{"formula": "barium bismuth oxide BaBi₂O₆", "sg": "P3̄1m, #162", "lab value": "optical gap 1.93 eV (diffuse reflectance)", "xc": "r2SCAN+D4", "calculated E_gap [eV]": 1.9}
{"formula": "Co₄Ni₆CuRu intermetallic", "sg": "I4/mmm, #139", "xc": "DFT (LDA)", "calculated E_gap [eV]": 0.0}
{"formula": "Fe₃RhPd₂ intermetallic", "sg": "Cmmm, #65", "case": "(1 0 0) surface, 7.5 Å slab", "xc": "MS1", "calculated E_gap [eV]": 0.0}
{"formula": "InSnBr3", "sg": "R-3", "case": "(10-10) surface, 4.5 Å film", "xc": "DFT-HSE06", "calculated E_gap [eV]": 3.6}